Computed values

Ag2CO3 (space group C2/m), at 7.5 GPa by r2SCAN => conduction-band effective mass 0.49 m_e
ordered Sn0.25Si0.75C (space group P-43m) by PBEsol => conduction-band effective mass 0.60 m_e
Pb5SSe2Te2 (space group R3m), +1.2% biaxial strain in the (0001) plane by LAK => conduction-band effective mass 0.17 m_e
xenotime-type ScPO4, +1.5% uniaxial strain along [110] by r2SCAN (remark: doubtful) => conduction-band effective mass 2.60 m_e
cubic BAs by r2SCAN => conduction-band effective mass 0.29 m_e
MoWS3Se (space group R3m), +1.5% biaxial strain in the (0001) plane by rev-vdW-DF2 => conduction-band effective mass 0.62 m_e
SnGeSi2O8 (space group Immm), +1.5% shear strain between [001] and [100] by PBE => conduction-band effective mass 0.27 m_e
AlGaAsSb (space group P3m1), +1% biaxial strain in the (0001) plane by SCAN => conduction-band effective mass 0.18 m_e
SrCd4S5 (space group R-3m), at 1.5 GPa by PBEsol => conduction-band effective mass 0.26 m_e
ZrHfSi2O8 (space group C222) by r2SCAN (remark: doubtful) => conduction-band effective mass 1.26 m_e
In4ZnCdO8 (space group F-43m), -0.75% uniaxial strain along [001] by r2SCAN => conduction-band effective mass 0.20 m_e
ZnSiO3 (space group Imm2), +2.4% biaxial strain in the (100) plane, other dimensions held by PBEsol => conduction-band effective mass 0.30 m_e
Ti2Sc2O7 (space group C2/m), +1.5% biaxial strain in the (010) plane, other dimensions held by r2SCAN (remark: doubtful) => conduction-band effective mass 3.26 m_e
Ga2InScO6 (space group P3m1) by PBE => conduction-band effective mass 0.24 m_e
β-Si3N4 (space group P63/m), +1.5% shear strain between [11-20] and [1-100] by PBE => conduction-band effective mass 0.50 m_e; vs experiment: Si3N4 (amorphous): electron mass = 0.5 m_e (film, approximate value)
NbTaO5 (space group P2_1/m) by PBE => conduction-band effective mass 0.65 m_e
GeSi2O6 (space group C2), +1.5% uniaxial strain along [001], other dimensions held by PBEsol => conduction-band effective mass 0.54 m_e
MoK3I6 (space group Fm-3m) by PBE (remark: doubtful) => conduction-band effective mass 1.36 m_e
AlScLu2O6 (space group I4/m), at 4 GPa by r2SCAN => conduction-band effective mass 0.86 m_e
InB2AlP4 (space group Amm2), +2% uniaxial strain along [001] by PBE => conduction-band effective mass 0.52 m_e
InCdScO4 (space group R3m), -3% biaxial strain in the (11-20) plane, other dimensions held by PBE => conduction-band effective mass 0.29 m_e
kyanite (Al2SiO5) (space group P-1), +3% uniaxial strain along [001] by PBEsol => conduction-band effective mass 0.40 m_e
Pb2TiSnO6 (space group I4/m) by PBE => conduction-band effective mass 0.38 m_e
AlGa4In2P7 (space group Imm2) by r2SCAN => conduction-band effective mass 0.34 m_e